NaTeF5 (sodium pentafluorotellurate(IV)) (Cm, monoclinic)
functional: r2SCAN
mode-averaged longitudinal polar-optical phonon energy: 42 meV